Computed values

PET-OMat-S (machine-learned potential) run on Cu3Au-type PtNi3, at 8 GPa finished: volume = 11.7 Å³/atom